Computed values

Formula & Case & Functional & Remark & Result \\
\hline
reaction Ru(PhEt)(chd)* → Ru(cyclo[CH2CHCHCHCHCH])(PhEt)* + H* on Ru(10-15) & PhEt: ethylbenzene, chd: 1,3-cyclohexadiene & harmonic transition-state theory on optB88-vdW//rev-vdW-DF2 & the same calculation in rev-vdW-DF2 missed its lab check on barriers; an adsorbate's ring lies on the surface, and has nearly left its metal & log10 of the backward rate constant in s⁻¹ (300 °C, per site at unit coverages) 7.0 \\
reaction MoCp(CO)2(NO)* + H* → Mo(CO)2(NO)* + CpH* on Mo(111) & - & harmonic transition-state theory on optB88-vdW//rev-vdW-DF2 & the same calculation in rev-vdW-DF2 missed its lab check on barriers; the saddle is only one stage's, and another may be higher; DFT didn't follow the whole path & log10 of the backward rate constant in s⁻¹ (300 °C, per site at unit coverages) 4.2 \\
the reaction H2O2* → OOH* + H* on Ir(111) precovered with 1.9 (MeCp) per nm² & 1.61 nm² cell & harmonic transition-state theory on r²SCAN+rVV10//rev-vdW-DF2 & the same calculation in rev-vdW-DF2 missed its lab check on clean surfaces' barriers; an adsorbed state may be short-lived & log10 of the backward rate constant in s⁻¹ (300 °C, per site at unit coverages) 6.6 \\
reaction Ni(dmap)2* → Ni(dmap)* + dmap* on Ni/Si-terminated NiSi(111) precovered with 10.4 O per nm² & 1.54 nm² cell, dmap: 1-dimethylamino-2-propoxide & harmonic transition-state theory on r²SCAN+rVV10//rev-vdW-DF2 & the same calculation in rev-vdW-DF2 missed its lab check on clean surfaces' barriers; the surface itself rearranges; the layer rearranges into a lower form than its reference; the layer has a lower arrangement that the search missed; the barrier may be far too high, as the path may not begin at the reactant's lowest pose; counts from the reactant's rearranged layer; the top may be too high, as its layer is in a higher form than the reactant's; may include a further rebuilding of the surface; a lower path may have been missed & log10 of the backward rate constant in s⁻¹ (300 °C, per site at unit coverages) -30.2 \\
reaction RhCp(CO)2* → RhCp(CO)* + CO* on Rh(211) & - & harmonic transition-state theory on RPBE//rev-vdW-DF2 & an adsorbate's ring lies on the surface, and has nearly left its metal; the path may not begin at the reactant's pose; it probably has a faster way to split & log10 of the backward rate constant in s⁻¹ (300 °C, per site at unit coverages) 8.6 \\
CH3CHCH2* → CH2CHCH2* + H* on θ-CuAl2(101) (Al/Cu-terminated) & - & harmonic transition-state theory on optB88-vdW//rev-vdW-DF2 & the same calculation in rev-vdW-DF2 missed its lab check on barriers; the surface itself rearranges & log10 of the backward rate constant in s⁻¹ (300 °C, per site at unit coverages) 7.5 \\
the reaction Si3H8* + F* → SiH3SiH2SiH2* + HF* on Si-terminated tetragonal WSi2(112) precovered with 14.5 F per nm² & 1.24 nm² cell & harmonic transition-state theory on rev-vdW-DF2 & this method missed its lab check on clean surfaces' barriers; the surface itself rearranges; the layer rearranges into a lower form than its reference; the layer rearranges into a higher form than its reference, and a lower one may exist; the layer has a lower arrangement that the search missed; may include a further rebuilding of the surface & log10 of the backward rate constant in s⁻¹ (300 °C, per site at unit coverages) -3.4 \\
reaction Si3H8* → SiH3SiH2SiH2* + H* on Si-terminated PtSi(011) (axes b < a < c) precovered with 3.8 CH2CHCH2 per nm² & surface cell area 1.58 nm² & harmonic transition-state theory on RPBE//rev-vdW-DF2 & the saddle has no imaginary mode on a rigid slab & log10 of the backward rate constant in s⁻¹ (300 °C, per site at unit coverages) -3.8; log10 of the reaction probability per collision from the gas (300 °C, if the layer doesn't block it) -21.1 \\
SiH2Cl2* ⟶ SiHCl2* + H* on a 19.1 nm⁻² Ir-precovered, Si-terminated IrSi(011) surface (b < a < c) & surface cell area 1.57 nm² & harmonic transition-state theory on RPBE//rev-vdW-DF2 & an adsorbed state may be short-lived; the saddle is mainly another motion than the bond's breaking & log10 of the backward rate constant in s⁻¹ (300 °C, per site at unit coverages) -5.6 \\
splitting of surface-bound SiH4 into adsorbed SiH3 and one hydrogen adatom on the silicon-terminated (112) face of tetragonal MoSi2 precovered with 6.5 bromine atoms per square nanometer & surface cell area 1.24 nm² & harmonic transition-state theory on r²SCAN+rVV10//rev-vdW-DF2 & the same calculation in rev-vdW-DF2 missed its lab check on clean surfaces' barriers; the surface itself rearranges; the layer rearranges into a higher form than its reference, and a lower one may exist; the layer has a lower arrangement that the search missed & log10 of the backward rate constant in s⁻¹ (300 °C, per site at unit coverages) 6.9 \\
reaction NiCp(NO)* + O* → Ni(NO)* + cyclo[CH(O)CHCHCHCH]* on Ni(111) & - & harmonic transition-state theory on r²SCAN+rVV10//rev-vdW-DF2 & the same calculation in rev-vdW-DF2 missed its lab check on barriers; a ligand is bound by another atom than usual; the barrier may be too low, as DFT didn't follow the whole path; only an estimate, as no saddle converged & log10 of the backward rate constant in s⁻¹ (300 °C, per site at unit coverages) 4.3 \\
ethylcyclopentadienyl-splitting step Al(N(CH3)2)2(EtCp)* → Al(N(CH3)2)2* + (EtCp)* on the Al-terminated NiAl(100) surface & - & harmonic transition-state theory on r²SCAN+rVV10//rev-vdW-DF2 & the same calculation in rev-vdW-DF2 missed its lab check on barriers; the barrier may be far too high, as the path may not begin at the reactant's lowest pose; an earlier saddle may be higher; no saddle was found on the path & log10 of the backward rate constant in s⁻¹ (300 °C, per site at unit coverages) 5.6; log10 of the reaction probability per collision from the gas (300 °C) 0.0 \\
the reaction Al(CH3CH(CH2)CH3)3* + CuI* → Al(CH3CH(CH2)CH3)3I* + Cu* on Al/Cu-terminated η2-CuAl(001) (axes b < c < a) & - & harmonic transition-state theory on RPBE//rev-vdW-DF2 & only an estimate, as no saddle converged & log10 of the backward rate constant in s⁻¹ (300 °C, per site at unit coverages) 5.9 \\
surface step H2* → 2 H* over Al-terminated Al3Ta(110) carrying 6.5 I per nm² & surface cell area 1.4 nm² & harmonic transition-state theory on r²SCAN+rVV10//rev-vdW-DF2 & the same calculation in rev-vdW-DF2 missed its lab check on clean surfaces' barriers; the surface itself rearranges; the layer rearranges into a lower form than its reference; the layer has a lower arrangement that the search missed; the layer rearranges into a higher form than its reference, and a lower one may exist; the saddle is mainly another motion than the bond's breaking & log10 of the backward rate constant in s⁻¹ (300 °C, per site at unit coverages) 1.7 \\
reaction H2* + Cl* → HCl* + H* on Al-terminated RuAl(100) precovered with 5.6 Cl per nm² & surface cell area 1.07 nm² & harmonic transition-state theory on rev-vdW-DF2 & this method missed its lab check on clean surfaces' barriers; an adsorbed state may be short-lived; the search may have missed a lower arrangement of the layer & log10 of the backward rate constant in s⁻¹ (300 °C, per site at unit coverages) 7.9 \\
reaction Ti(N(CH3)2)3(Cp)* → Ti(CH3NCH2)(N(CH3)2)2(Cp)* + H* on Si-terminated TiSi(210) (axes b < c < a) & - & harmonic transition-state theory on rev-vdW-DF2 & this method missed its lab check on barriers; the barrier may be too low, as DFT didn't follow the whole path & log10 of the backward rate constant in s⁻¹ (300 °C, per site at unit coverages) 8.4 \\
reaction Ni(CH3N(CH3)CH2C(CH3)O)(dmap)* → Ni(dmap)* + CH3N(CH3)CH2C(CH3)O* on Al-terminated Ni2Al3(10-11) & dmap: 1-dimethylamino-2-propoxide & harmonic transition-state theory on RPBE//rev-vdW-DF2 & - & log10 of the backward rate constant in s⁻¹ (300 °C, per site at unit coverages) -6.6 \\
the reaction WO2Cl2* + AlH2* → AlH2Cl* + WO2Cl* on W(110) & - & harmonic transition-state theory on r²SCAN+rVV10//rev-vdW-DF2 & the same calculation in rev-vdW-DF2 missed its lab check on barriers; an earlier saddle may be higher & log10 of the backward rate constant in s⁻¹ (300 °C, per site at unit coverages) 3.2 \\
reaction Si3H8* → SiH3SiH2* + SiH3* on Si-terminated CoSi2(111) whose surface already holds 6.3 CH2CHCH2 per nm² & surface cell area 1.12 nm² & harmonic transition-state theory on r²SCAN+rVV10//rev-vdW-DF2 & the same calculation in rev-vdW-DF2 missed its lab check on clean surfaces' barriers; the surface itself rearranges; the layer rearranges into a higher form than its reference, and a lower one may exist; the search may have missed a lower arrangement of the layer; no saddle, and the path may rise further & log10 of the backward rate constant in s⁻¹ (300 °C, per site at unit coverages) 5.1 \\
reaction Al(CH3)2Cl* + Ti(CH3)Cl3* → Al(CH3)2Cl2* + Ti(CH3)Cl2* on the Al-terminated Al3Ti(110) surface & - & harmonic transition-state theory on rev-vdW-DF2 & this method missed its lab check on barriers; further bonds break past the saddle & log10 of the backward rate constant in s⁻¹ (300 °C, per site at unit coverages) 7.7 \\